Within r²SCAN molecular dynamics, the recoil ejection of Hf from the surface of initially clean monoclinic HfO2(-111) with 6.9 S per nm² substituted for O (kick along the outward normal to the Hf atom, which has 5 Hf-S bonds to the surface and lies 1.21 Å below the highest atom, 1.31 nm² cell at 0 K, one trajectory after a recoil of 16.09 eV, the departing fragment being the kicked atoms with any ligands that hung on them, less any that have broken away) is found to have a backward pull on the departing fragment at 13.99 fs of 4.16 eV/Å, a backward pull on the departing fragment at 25.63 fs of 2.89 eV/Å, a backward pull on the departing fragment at 40.42 fs of 2.56 eV/Å, a backward pull on the departing fragment at 53.45 fs of 3.21 eV/Å, a backward pull on the departing fragment at 70.38 fs of 4.38 eV/Å and a backward pull on the departing fragment at 88.38 fs of 3.36 eV/Å.
Within binary-encounter-Bethe (BEB) theory on G0W0 levels//ωB97X-D3(BJ), gaseous NbBr3 (name: niobium tribromide) (remark: not checked against measurements) is found to have a total electron impact ionisation cross-section at 10 eV of 0.267 Å², a total electron impact ionisation cross-section at 12 eV of 1.07 Å², a total electron impact ionisation cross-section at 15 eV of 4.41 Å², a total electron impact ionisation cross-section at 20 eV of 9.05 Å², a total electron impact ionisation cross-section at 30 eV of 14.3 Å² and a total electron impact ionisation cross-section at 50 eV of 17.6 Å².
An O atom (bonded to 2 In and 1 Ga at 1.86 to 2.06 Å) in a-In-Ga-O (cation ratio In:Ga = 1:1) (defect-free, quenched sample 7) was studied in LAK on r²SCAN geometries (remark: such values missed their lab check; a learned potential made the glass), where its nuclear quadrupole coupling constant C_Q of ¹⁷O equals 4.97 MHz.
The reaction S (adatom) + As (top layer) → S (top layer) + As (adatom) (incorporation of an adatom) on clean Si(001)-2×1 whose outermost atomic layer is As (2.36 nm² cell) was studied in ωB97M-V//r²SCAN+rVV10 (remark: not checked against measurements; includes a rearrangement of the surface), where its incorporation energy E_inc, negative for favourable incorporation equals 0.74 eV.
Within r2SCAN, Si substituting for Mo at the coincidence interface of tetragonal MoSi2(110) with β-Si3N4(0001) (substituting on the most compressed Mo site, one antisite atom per 0.53 nm², matched at 3:1 surface cells, rotated by 29.9°, Si3N4 strained by 3.1% and 2.8%) (remark: not checked against measurements; an idealized interface, with no sites tried inside the Si3N4; the two sides sheared, so it depends on the coverage) is found to have a segregation energy relative to a substitutional site in bulk MoSi2 (negative = favorable segregation) of -4.42 eV.
gaseous InMe(NEtMe) (name: (ethylmethylamido)(methyl)indium) was studied in binary-encounter-Bethe (BEB) theory on G0W0 levels//ωB97X-D3(BJ) (remark: not checked against measurements), where its Maxwellian-averaged ionization rate coefficient at an electron temperature of 2 eV equals 1.1e-15 m³/s, its Maxwellian-averaged ionization rate coefficient at an electron temperature of 3 eV equals 6.4e-15 m³/s, its Maxwellian-averaged ionization rate coefficient at an electron temperature of 5 eV equals 3.3e-14 m³/s and its Maxwellian-averaged ionization rate coefficient at an electron temperature of 10 eV equals 1.5e-13 m³/s.
Within rev-vdW-DF2, the reaction Ir(hfac)(CO)2* → Ir(CF3C(O)CC(CF3)O)(CO)2* + H* on Ir(100) (hfac: hexafluoroacetylacetonate) (remark: this method missed its lab check; it probably has a faster way to split) is found to have an E_TS − E_IS, with the adsorbed reactant as initial state of 0.60 eV and a transition-state energy relative to the gas-phase reactant of -2.91 eV.
Within r²SCAN+rVV10, the band of the O-H stretch of OH bonded to Ga and In (one mode per cell) at the reacting site before the step O-H* + Si2Cl6 → O-Si(SiCl3)Cl2* + HCl (SiCl3 = trichlorosilyl) on amorphous InGaZnO4 surface carrying 6.9 × 10¹⁴ OH/cm² (1.2 nm² cell) (remark: such values missed their lab check in r2SCAN+rVV10; one small patch, and a learned potential made the glass) is found to have a harmonic vibrational frequency of 3772 cm^-1, a band position with Morse anharmonic correction of 3586 cm^-1 and a harmonic frequency with H replaced by D of 2746 cm^-1.